Relaxed structures from a DFT study of these cases:
- a Ga dangling bond (backed by three N) with added SH near the interface of SiO2 on the polar faces of GaN
- a Ga dangling bond (backed by three N) near the interface of SiO2 on the polar faces of GaN

They can include metastable forms and reference structures, such as a clean host or a free molecule. Learned potentials proposed many of the starting structures, and made any amorphous part.

A periodic cell (Ga79H6N75O73SSi33), relaxed in HSE06:
267
Lattice="11.4786 0 0 -0.4415 11.4701 0 0.483 -0.349 25.1699" pbc="T T T"
N 2.289 8.871 0.441
N 8.444 7.23 0.507
N 4.582 11.13 0.6
N 9.366 4.208 0.695
N 6.235 4.903 0.74
N 3.213 5.755 0.706
N 0.105 6.501 0.711
N 5.399 8.032 0.683
N 0.996 3.493 0.845
N 10.694 9.582 0.823
N 7.705 10.369 0.839
N 1.872 0.478 0.856
N 10.297 1.212 0.903
N 7.18 1.946 0.891
N 4.097 2.744 0.962
Ga 10.239 7.756 1.247
Ga 4.061 9.367 1.213
Ga 3.708 0.903 1.336
Ga 7.998 5.457 1.259
Ga 1.867 7.08 1.254
Ga 7.183 8.567 1.323
Ga 1.011 10.107 1.317
Ga 6.745 0.133 1.377
Ga 8.958 2.455 1.423
Ga 2.751 4.019 1.426
Ga 11.107 4.761 1.355
Ga 4.985 6.224 1.364
Ga 0.547 1.728 1.49
Ga 5.867 3.208 1.518
Ga 9.439 10.909 1.48
N 8.039 5.517 3.249
N 1.883 7.061 3.234
N 10.231 7.793 3.234
N 4.077 9.33 3.211
N 6.737 0.139 3.335
N 3.669 0.907 3.316
N 11.127 4.745 3.312
N 4.97 6.274 3.305
N 7.172 8.553 3.275
N 1.005 10.081 3.276
N 0.566 1.699 3.407
N 8.931 2.458 3.371
N 5.857 3.212 3.429
N 2.753 3.999 3.359
N 9.398 10.862 3.401
Ga 1.899 0.395 3.935
Ga 9.352 4.257 3.947
Ga 3.201 5.792 3.938
Ga 0.104 6.546 3.887
Ga 8.489 7.278 3.93
Ga 5.397 8.063 3.918
Ga 2.335 8.824 3.917
Ga 10.718 9.557 3.933
Ga 4.531 11.093 3.943
Ga 10.266 1.189 3.995
Ga 7.176 1.918 4.001
Ga 4.074 2.696 3.981
Ga 0.984 3.497 3.98
Ga 6.297 5.016 3.975
Ga 7.618 10.333 3.96
N 1.885 0.391 5.881
N 10.261 1.178 5.931
N 7.162 1.927 5.938
N 4.075 2.704 5.927
N 0.983 3.486 5.911
N 9.344 4.255 5.896
N 6.282 5.017 5.926
N 3.214 5.783 5.885
N 0.109 6.55 5.857
N 8.487 7.289 5.897
N 5.408 8.054 5.893
N 2.34 8.82 5.877
N 10.717 9.57 5.885
N 7.614 10.335 5.914
N 4.534 11.092 5.904
Ga 3.644 0.903 6.515
Ga 0.569 1.677 6.508
Ga 8.93 2.459 6.532
Ga 2.754 4.006 6.518
Ga 11.119 4.763 6.487
Ga 1.883 7.038 6.51
Ga 10.251 7.803 6.529
Ga 1.003 10.082 6.513
Ga 9.39 10.848 6.524
Ga 6.738 0.141 6.558
Ga 5.851 3.227 6.551
Ga 8.033 5.519 6.581
Ga 4.963 6.281 6.581
Ga 7.167 8.561 6.558
Ga 4.096 9.318 6.56
N 0.584 1.669 8.444
N 11.101 4.759 8.416
N 6.745 0.148 8.514
N 3.645 0.905 8.457
N 8.922 2.453 8.461
N 5.849 3.235 8.503
N 2.743 4.014 8.453
N 8.01 5.515 8.546
N 1.896 7.023 8.456
N 10.236 7.813 8.499
N 7.166 8.569 8.526
N 4.106 9.313 8.538
N 1.009 10.075 8.463
N 9.402 10.851 8.472
N 4.962 6.272 8.562
Ga 10.276 1.193 9.047
Ga 4.058 2.715 9.03
Ga 0.957 3.488 9.018
Ga 0.122 6.522 9.034
Ga 1.891 0.382 9.113
Ga 7.169 1.95 9.137
Ga 9.359 4.224 9.114
Ga 2.308 8.793 9.115
Ga 10.734 9.603 9.117
Ga 4.529 11.133 9.106
Ga 3.192 5.758 9.198
Ga 8.463 7.29 9.168
Ga 5.436 8.032 9.213
Ga 7.652 10.355 9.16
Ga 6.257 4.988 9.258
N 10.295 1.21 10.95
N 4.016 2.725 10.934
N 0.895 3.507 10.928
N 0.122 6.547 10.948
N 9.345 4.2 11.037
N 1.909 0.349 11.069
N 7.15 1.955 11.081
N 2.342 8.767 11.056
N 10.78 9.575 11.12
N 7.711 10.382 11.098
N 4.509 11.144 11.097
N 3.178 5.708 11.182
N 8.466 7.3 11.177
N 5.448 8.047 11.245
N 6.232 4.972 11.281
Ga 10.278 7.783 11.408
Ga 4.084 9.335 11.462
Ga 0.547 1.676 11.602
Ga 2.642 3.891 11.598
Ga 11.097 4.785 11.603
Ga 6.773 0.171 11.703
Ga 3.661 0.999 11.66
Ga 8.949 2.413 11.704
Ga 5.753 3.124 11.749
Ga 9.501 10.928 11.703
Ga 8.059 5.45 11.793
Ga 1.835 7.004 11.83
Ga 1.076 10.055 11.84
Ga 7.228 8.66 11.911
Ga 4.902 6.255 11.989
O 5.02 2.23 13.242
O 10.686 -0.062 13.322
S 1.953 2.192 13.324
O 11.111 5.279 13.348
H 1.674 7.002 13.345
O 6.574 -0.154 13.437
O 9.016 1.984 13.465
O 8.452 5.285 13.534
O 1.517 9.771 13.579
O 7.386 9.016 13.695
O 4.751 6.324 13.814
Si 9.763 0.834 14.324
Si 9.846 5.349 14.327
H 1.37 2.622 14.485
Si 6.977 10.4 14.452
Si 5.053 2.528 14.84
O 3.221 8.137 14.913
Si 2.363 9.517 14.913
O 6.217 3.655 14.969
O 3.444 10.726 14.997
O 8.275 11.244 14.98
Si 3.918 6.696 15.15
O 9.82 6.717 15.245
O 3.613 3.115 15.34
O 10.001 4.138 15.375
O 2.727 5.569 15.362
O 10.678 1.582 15.463
O 5.96 10.221 15.713
O 5.381 1.242 15.751
O 1.012 3.451 15.858
Si 2.526 4.105 16.015
Si 4.651 11.133 15.997
Si 10.9 3.052 16.118
O 7.523 5.789 16.058
O 1.469 9.52 16.247
Si 6.907 4.29 16.276
Si 8.708 6.872 16.409
O 4.8 6.75 16.552
O 8.324 8.446 16.619
O 7.941 3.213 16.878
O 10.503 9.933 16.921
O 5.716 4.456 17.367
Si 0.506 9.61 17.512
Si 9.028 9.614 17.512
O 4.168 10.872 17.515
O 2.736 4.166 17.577
O 10.414 3.068 17.675
O 8.07 10.899 17.756
Si 5.347 5.948 17.882
O 9.242 6.414 17.873
Si 8.859 3.103 18.208
O 0.543 8.201 18.335
O 0.982 10.814 18.509
O 6.704 6.442 18.673
Si 4.847 -0.153 19.049
O 8.536 1.749 19.004
Si 2.831 4.917 18.984
O 4.162 5.847 18.98
O 9.371 9.132 19.028
Si 7.986 0.236 19.076
Si 8.23 5.959 19.06
O 6.4 0.219 19.2
O 8.455 4.35 19.175
O 1.53 5.842 19.201
O 4.011 1.211 19.32
Si 1.018 7.318 19.61
Si 1.196 -0.119 20.029
O 2.922 3.696 20.014
O 3.985 10.079 20.026
O 1.643 1.421 20.266
Si 3.118 2.128 20.317
O 2.279 8.063 20.28
Si 9.454 10.064 20.357
O 8.128 10.973 20.404
O 10.681 11.115 20.387
O 8.653 6.636 20.456
O 11.277 7.091 20.668
Si 2.845 9.408 20.966
O 1.638 10.48 21.061
Si 9.821 7.352 21.311
O 9.593 8.944 21.495
O 3.912 2.2 21.716
O 5.357 0.067 22.337
O 3.232 8.982 22.492
Si 4.815 1.485 22.824
O 9.668 6.757 22.836
O 5.734 8.971 23.402
O 4.93 4.52 23.483
O 11.06 4.598 23.542
O 1.13 7.651 23.512
O 9.776 2.247 23.615
O 6.011 2.264 23.595
O 8.357 4.426 23.63
O 2.331 5.056 23.554
O 1.116 1.201 23.744
O 6.973 6.582 23.653
O 7.779 -0.233 23.815
O 4.266 6.939 23.802
Si 2.278 8.717 23.794
O 8.32 8.653 23.812
Ga 5.596 10.708 23.773
O 9.9 10.671 23.836
Ga 0.763 5.903 23.921
Si 8.525 7.07 23.936
O 1.605 10.204 23.894
O 3.696 1.008 23.968
Si 9.785 3.784 24.041
Ga 6.597 4.026 23.959
Ga 10.847 0.91 24.099
Si 3.777 5.407 24.079
Si 5.732 7.574 24.082
Si 8.435 10.182 24.242
Si 2.296 0.28 24.269
H 7.63 1.562 25.037
H 1.488 3.088 24.993
H 11.127 9.357 24.978
H 4.673 2.418 25.119

A periodic cell (Ga79H6N75O73SSi33, charge +1, net moment 1 μB), relaxed in HSE06:
267
Lattice="11.4786 0 0 -0.4415 11.4701 0 0.483 -0.349 25.1699" pbc="T T T"
N 2.319 8.897 0.444
N 8.474 7.256 0.516
N 4.613 11.166 0.608
N 9.4 4.234 0.712
N 3.243 5.784 0.723
N 0.135 6.527 0.731
N 5.429 8.063 0.695
N 6.266 4.931 0.752
N 10.728 9.614 0.832
N 1.909 0.51 0.86
N 10.331 1.238 0.915
N 7.216 1.975 0.902
N 1.03 3.521 0.86
N 7.737 10.4 0.852
N 4.133 2.773 0.972
Ga 4.092 9.401 1.21
Ga 3.741 0.934 1.347
Ga 8.031 5.483 1.264
Ga 1.899 7.111 1.262
Ga 10.271 7.786 1.252
Ga 7.216 8.597 1.327
Ga 1.047 10.138 1.317
Ga 6.777 0.164 1.381
Ga 8.994 2.482 1.435
Ga 2.785 4.046 1.436
Ga 11.14 4.788 1.368
Ga 5.017 6.254 1.37
Ga 0.582 1.755 1.496
Ga 5.902 3.236 1.526
Ga 9.472 10.938 1.49
N 1.922 7.094 3.25
N 10.271 7.826 3.248
N 4.116 9.367 3.216
N 6.779 0.173 3.348
N 3.706 0.942 3.332
N 11.168 4.774 3.331
N 8.083 5.546 3.262
N 5.011 6.307 3.317
N 7.214 8.586 3.285
N 1.043 10.117 3.285
N 0.606 1.732 3.421
N 8.973 2.489 3.39
N 5.899 3.241 3.443
N 2.793 4.03 3.375
N 9.439 10.895 3.417
Ga 1.937 0.429 3.943
Ga 3.241 5.824 3.942
Ga 0.143 6.577 3.891
Ga 8.529 7.31 3.933
Ga 5.437 8.101 3.914
Ga 2.377 8.862 3.915
Ga 10.759 9.591 3.939
Ga 4.572 11.126 3.944
Ga 10.309 1.221 4.007
Ga 7.22 1.949 4.012
Ga 4.114 2.731 3.989
Ga 1.026 3.527 3.992
Ga 9.395 4.287 3.961
Ga 6.341 5.048 3.975
Ga 7.659 10.367 3.967
N 1.927 0.43 5.901
N 4.122 2.745 5.945
N 1.033 3.518 5.934
N 9.397 4.284 5.921
N 6.336 5.05 5.931
N 3.26 5.818 5.901
N 0.153 6.579 5.872
N 8.533 7.321 5.908
N 5.456 8.1 5.896
N 2.389 8.865 5.882
N 10.762 9.606 5.903
N 7.664 10.374 5.932
N 4.581 11.131 5.912
N 10.313 1.212 5.955
N 7.215 1.962 5.958
Ga 3.692 0.938 6.511
Ga 0.616 1.715 6.528
Ga 5.903 3.263 6.55
Ga 2.8 4.042 6.53
Ga 11.171 4.793 6.503
Ga 1.928 7.085 6.495
Ga 10.297 7.837 6.528
Ga 1.05 10.119 6.517
Ga 9.438 10.885 6.538
Ga 6.781 0.177 6.567
Ga 8.982 2.489 6.553
Ga 8.085 5.551 6.585
Ga 5.022 6.323 6.557
Ga 7.216 8.597 6.556
Ga 4.145 9.361 6.563
N 1.943 7.085 8.444
N 6.787 0.185 8.532
N 3.692 0.946 8.456
N 0.637 1.715 8.487
N 8.989 2.477 8.5
N 5.908 3.27 8.511
N 2.794 4.058 8.493
N 11.165 4.784 8.452
N 5.039 6.324 8.537
N 10.289 7.844 8.507
N 7.226 8.607 8.531
N 1.058 10.114 8.479
N 9.455 10.89 8.507
N 8.072 5.544 8.561
N 4.161 9.365 8.553
Ga 4.124 2.737 9.023
Ga 0.18 6.561 9.028
Ga 1.952 0.421 9.112
Ga 10.341 1.222 9.091
Ga 7.223 1.982 9.143
Ga 1.009 3.523 9.055
Ga 9.415 4.256 9.132
Ga 3.267 5.85 9.123
Ga 2.369 8.842 9.118
Ga 10.786 9.627 9.114
Ga 4.565 11.191 9.139
Ga 6.31 5.028 9.247
Ga 8.519 7.323 9.168
Ga 5.495 8.081 9.203
Ga 7.69 10.391 9.158
N 4.074 2.767 10.939
N 0.195 6.575 10.939
N 10.401 1.23 11.035
N 1 3.549 11.05
N 1.969 0.347 11.064
N 7.213 1.988 11.096
N 9.421 4.217 11.066
N 3.271 5.834 11.102
N 2.42 8.809 11.077
N 10.826 9.59 11.141
N 7.752 10.419 11.112
N 4.531 11.229 11.124
N 8.526 7.323 11.184
N 5.512 8.102 11.235
Ga 2.785 4.047 11.348
N 6.278 5.011 11.272
Ga 10.338 7.785 11.424
Ga 4.165 9.409 11.459
Ga 0.688 1.722 11.633
Ga 9.537 10.931 11.63
Ga 6.798 0.21 11.719
Ga 9.006 2.435 11.709
Ga 5.815 3.164 11.739
Ga 11.156 4.845 11.65
Ga 8.104 5.476 11.785
Ga 1.903 7.05 11.813
Ga 1.147 10.059 11.812
Ga 3.693 1.104 11.863
Ga 7.28 8.68 11.908
Ga 4.973 6.323 11.978
O 5.049 2.183 13.194
H 1.724 6.954 13.318
O 9.006 1.833 13.434
O 11.05 5.446 13.352
O 6.12 11.276 13.435
S 1.962 1.458 13.523
O 8.398 5.266 13.536
O 10.178 11.268 13.489
O 1.27 9.727 13.627
O 7.4 8.992 13.704
O 4.728 6.373 13.789
H 10.79 10.647 13.923
Si 9.788 5.369 14.336
Si 9.636 0.817 14.475
Si 6.907 10.339 14.467
Si 4.991 2.482 14.8
O 3.089 8.087 14.902
Si 2.245 9.47 14.907
O 3.363 10.652 14.923
O 6.138 3.617 14.961
Si 3.85 6.667 15.119
O 8.183 11.193 15.062
O 3.504 3.042 15.18
O 9.954 4.074 15.275
O 2.691 5.503 15.257
O 9.746 6.698 15.291
O 10.581 1.537 15.555
O 5.284 1.182 15.699
O 5.853 10.147 15.686
O 0.94 3.43 15.791
Si 2.446 4.043 15.916
O 7.442 5.764 16.045
Si 4.547 11.073 15.958
Si 10.866 3.058 16.106
Si 6.834 4.264 16.267
O 1.392 9.538 16.256
Si 8.614 6.848 16.434
O 4.715 6.715 16.529
O 8.23 8.423 16.631
O 7.887 3.195 16.848
O 10.422 9.894 16.873
O 5.643 4.423 17.351
O 2.716 4.125 17.476
Si 0.417 9.593 17.518
Si 8.956 9.589 17.51
O 4.065 10.833 17.474
O 10.351 3.119 17.654
O 7.998 10.871 17.741
Si 5.262 5.914 17.867
O 9.149 6.388 17.89
Si 8.795 3.094 18.192
O 0.476 8.176 18.312
O 0.861 10.804 18.513
O 6.614 6.411 18.669
Si 2.745 4.858 18.903
O 4.069 5.798 18.949
Si 4.768 -0.189 19.011
O 8.482 1.722 18.962
O 9.339 9.134 19.019
O 6.323 0.189 19.145
Si 7.912 0.216 19.055
O 1.441 5.791 19.108
Si 8.138 5.93 19.078
O 8.358 4.319 19.17
O 3.936 1.175 19.278
Si 0.959 7.265 19.569
O 2.815 3.638 19.935
O 3.907 10.047 19.989
Si 1.122 -0.161 20.055
O 2.24 7.983 20.236
O 1.614 1.356 20.327
Si 3.074 2.094 20.301
Si 9.387 10.058 20.36
O 8.048 10.951 20.384
O 10.602 11.119 20.42
O 8.583 6.61 20.465
O 11.219 7.058 20.632
Si 2.786 9.337 20.928
O 1.545 10.368 21.036
Si 9.772 7.331 21.294
O 9.529 8.922 21.478
O 3.932 2.216 21.662
O 5.354 0.088 22.335
O 3.216 8.932 22.445
Si 4.829 1.524 22.797
O 9.658 6.759 22.829
O 5.729 9.005 23.419
O 4.946 4.539 23.502
O 1.12 7.69 23.544
O 6.04 2.294 23.558
O 9.798 2.271 23.634
O 11.083 4.626 23.556
O 2.35 5.09 23.572
O 8.382 4.452 23.654
O 6.985 6.607 23.664
O 7.805 -0.209 23.821
O 1.138 1.221 23.753
O 4.286 6.965 23.82
Si 2.3 8.732 23.786
O 8.333 8.674 23.832
Ga 5.619 10.749 23.769
O 9.925 10.69 23.843
Ga 0.782 5.933 23.935
Si 8.539 7.088 23.945
O 1.685 10.242 23.884
O 3.714 1.083 23.959
Ga 6.619 4.048 23.96
Ga 10.871 0.931 24.106
Si 9.811 3.809 24.056
Si 3.799 5.433 24.095
Si 5.751 7.605 24.093
Si 2.335 0.32 24.27
Si 8.461 10.204 24.252
H 7.673 1.593 25.047
H 1.522 3.12 25.007
H 11.155 9.384 24.987
H 4.698 2.443 25.127

A periodic cell (Ga79H6N75O73SSi33, charge -1, net moment 1 μB), relaxed in HSE06:
267
Lattice="11.4786 0 0 -0.4415 11.4701 0 0.483 -0.349 25.1699" pbc="T T T"
N 2.299 8.875 0.433
N 8.456 7.234 0.501
N 4.594 11.136 0.594
N 9.378 4.212 0.689
N 6.247 4.906 0.731
N 3.224 5.759 0.701
N 0.115 6.504 0.709
N 5.411 8.038 0.677
N 1.886 0.486 0.848
N 1.008 3.497 0.841
N 10.707 9.588 0.817
N 7.718 10.375 0.833
N 10.31 1.215 0.896
N 7.194 1.95 0.883
N 4.11 2.749 0.953
Ga 10.252 7.762 1.249
Ga 4.072 9.372 1.212
Ga 3.721 0.909 1.339
Ga 8.01 5.461 1.258
Ga 1.878 7.085 1.254
Ga 7.196 8.572 1.322
Ga 1.023 10.114 1.316
Ga 6.758 0.139 1.376
Ga 8.972 2.459 1.423
Ga 2.764 4.022 1.426
Ga 11.119 4.765 1.357
Ga 4.997 6.228 1.361
Ga 0.56 1.733 1.49
Ga 5.88 3.212 1.515
Ga 9.451 10.913 1.481
N 8.055 5.523 3.243
N 1.897 7.068 3.227
N 10.246 7.801 3.23
N 4.092 9.337 3.202
N 6.754 0.145 3.328
N 3.684 0.913 3.309
N 11.142 4.751 3.309
N 4.986 6.279 3.295
N 7.189 8.559 3.267
N 1.02 10.089 3.269
N 0.582 1.705 3.402
N 8.948 2.464 3.366
N 5.873 3.218 3.422
N 2.769 4.004 3.355
N 9.415 10.869 3.397
Ga 1.915 0.401 3.94
Ga 3.217 5.8 3.938
Ga 0.12 6.554 3.89
Ga 8.505 7.285 3.934
Ga 5.414 8.069 3.917
Ga 2.35 8.832 3.917
Ga 10.736 9.565 3.938
Ga 4.547 11.099 3.944
Ga 10.283 1.196 4
Ga 7.193 1.924 4.002
Ga 4.09 2.702 3.984
Ga 1 3.502 3.983
Ga 9.367 4.263 3.951
Ga 6.312 5.024 3.977
Ga 7.634 10.339 3.963
N 1.904 0.399 5.88
N 10.282 1.187 5.931
N 7.183 1.936 5.931
N 4.095 2.71 5.924
N 1 3.491 5.909
N 9.361 4.262 5.894
N 6.301 5.026 5.919
N 3.232 5.794 5.876
N 0.128 6.559 5.852
N 8.505 7.297 5.892
N 5.429 8.061 5.878
N 2.356 8.831 5.866
N 10.74 9.579 5.884
N 7.635 10.342 5.909
N 4.554 11.101 5.893
Ga 3.664 0.905 6.524
Ga 0.591 1.682 6.521
Ga 8.949 2.466 6.54
Ga 2.773 4.018 6.515
Ga 11.136 4.773 6.491
Ga 1.904 7.052 6.516
Ga 10.269 7.813 6.536
Ga 1.027 10.091 6.531
Ga 9.41 10.855 6.532
Ga 6.757 0.148 6.562
Ga 5.873 3.237 6.552
Ga 8.05 5.528 6.589
Ga 4.983 6.294 6.587
Ga 7.182 8.569 6.567
Ga 4.116 9.323 6.559
N 2.765 4.025 8.442
N 11.119 4.773 8.413
N 1.919 7.04 8.449
N 6.771 0.156 8.503
N 3.668 0.906 8.459
N 0.609 1.677 8.456
N 8.945 2.461 8.464
N 5.875 3.247 8.496
N 8.03 5.525 8.548
N 10.255 7.826 8.495
N 7.183 8.578 8.522
N 4.131 9.316 8.501
N 1.038 10.09 8.475
N 9.43 10.861 8.472
N 4.985 6.286 8.551
Ga 4.082 2.723 9.012
Ga 0.979 3.504 9.014
Ga 0.148 6.541 9.034
Ga 1.92 0.391 9.14
Ga 10.297 1.2 9.063
Ga 7.186 1.956 9.145
Ga 9.377 4.233 9.122
Ga 10.762 9.613 9.13
Ga 4.556 11.107 9.127
Ga 3.217 5.776 9.191
Ga 8.479 7.303 9.179
Ga 2.361 8.81 9.154
Ga 7.674 10.361 9.159
Ga 6.27 5.004 9.266
Ga 5.437 8.059 9.255
N 4.038 2.743 10.911
N 0.917 3.534 10.915
N 0.146 6.56 10.941
N 10.326 1.219 10.962
N 9.365 4.205 11.04
N 1.949 0.371 11.127
N 7.173 1.97 11.088
N 2.377 8.779 11.056
N 10.802 9.59 11.122
N 7.74 10.389 11.09
N 4.557 11.145 11.06
N 3.207 5.72 11.164
N 8.498 7.302 11.184
N 5.481 8.04 11.218
N 6.244 4.971 11.287
Ga 10.307 7.795 11.42
Ga 3.737 0.995 11.594
Ga 0.586 1.692 11.604
Ga 2.676 3.909 11.567
Ga 11.114 4.811 11.598
Ga 6.784 0.165 11.678
Ga 8.972 2.418 11.723
Ga 5.763 3.125 11.749
Ga 9.521 10.933 11.717
Ga 8.071 5.454 11.794
Ga 1.873 7.036 11.811
Ga 1.122 10.032 11.844
Ga 7.223 8.661 11.89
Ga 4.109 9.347 11.867
Ga 4.923 6.294 11.983
O 4.911 2.212 13.226
O 10.675 -0.065 13.349
O 11.07 5.335 13.335
H 1.694 6.961 13.324
O 6.641 -0.05 13.437
S 1.569 2.609 13.425
O 9.029 1.994 13.484
O 8.419 5.241 13.543
O 1.403 9.738 13.62
O 7.391 9.057 13.671
O 4.721 6.33 13.818
H 2.184 1.609 14.073
Si 9.818 5.334 14.329
Si 9.76 0.839 14.351
Si 6.977 10.433 14.432
Si 4.986 2.499 14.833
Si 2.312 9.488 14.912
O 6.135 3.642 14.966
O 3.147 8.101 14.988
O 3.377 10.722 14.999
O 8.272 11.247 15.018
Si 3.871 6.665 15.151
O 9.77 6.704 15.246
O 2.702 5.513 15.338
O 3.54 3.034 15.351
O 10 4.126 15.375
O 10.661 1.57 15.509
O 5.346 1.217 15.736
O 5.924 10.213 15.665
Si 2.483 4.066 16.03
Si 4.614 11.108 15.97
O 0.969 3.486 16.073
O 7.474 5.769 16.053
Si 10.887 3.047 16.153
Si 6.853 4.271 16.266
O 1.43 9.532 16.261
Si 8.66 6.85 16.405
O 4.747 6.712 16.567
O 8.277 8.425 16.625
O 7.888 3.186 16.853
O 10.456 9.922 16.928
O 5.699 4.44 17.392
Si 0.462 9.605 17.512
Si 8.979 9.598 17.508
O 4.151 10.843 17.499
O 2.863 4.18 17.567
O 10.338 3.054 17.698
O 8.012 10.874 17.765
Si 5.311 5.931 17.896
O 9.201 6.39 17.869
Si 8.787 3.083 18.198
O 0.505 8.194 18.338
O 0.935 10.806 18.519
O 6.67 6.45 18.673
Si 4.801 -0.173 19.03
O 8.456 1.734 19.006
Si 2.831 4.904 18.98
O 4.161 5.839 19.038
O 9.328 9.118 19.026
Si 7.933 0.215 19.082
Si 8.186 5.942 19.054
O 6.348 0.19 19.222
O 8.374 4.33 19.166
O 1.514 5.824 19.159
O 3.961 1.192 19.291
Si 0.994 7.29 19.589
Si 1.155 -0.142 20.042
O 2.86 3.675 20.011
O 3.927 10.067 20.012
O 1.622 1.388 20.302
Si 3.09 2.111 20.306
O 2.252 8.025 20.276
Si 9.416 10.049 20.353
O 8.088 10.955 20.409
O 10.636 11.108 20.394
O 8.629 6.609 20.453
O 11.256 7.055 20.653
Si 2.805 9.378 20.956
O 1.581 10.429 21.064
Si 9.802 7.33 21.294
O 9.575 8.922 21.482
O 3.927 2.191 21.684
O 5.357 0.06 22.334
O 3.222 8.963 22.477
Si 4.823 1.486 22.804
O 9.664 6.748 22.828
O 5.736 8.974 23.396
O 4.934 4.516 23.481
O 11.068 4.602 23.535
O 2.338 5.067 23.549
O 1.123 7.66 23.518
O 9.79 2.249 23.608
O 6.023 2.266 23.569
O 8.365 4.42 23.623
O 6.98 6.585 23.65
O 1.125 1.204 23.737
O 7.789 -0.232 23.806
O 4.278 6.939 23.797
Si 2.281 8.719 23.792
O 8.328 8.656 23.808
Ga 5.605 10.712 23.772
O 9.909 10.674 23.825
Ga 0.769 5.908 23.921
Si 8.532 7.073 23.933
O 1.625 10.213 23.887
O 3.701 1.027 23.952
Si 9.794 3.786 24.037
Ga 6.605 4.025 23.953
Ga 10.858 0.911 24.096
Si 3.785 5.41 24.078
Si 5.741 7.578 24.08
Si 8.446 10.185 24.238
Si 2.309 0.289 24.264
H 7.646 1.566 25.03
H 1.499 3.094 24.99
H 11.138 9.36 24.972
H 4.68 2.421 25.11
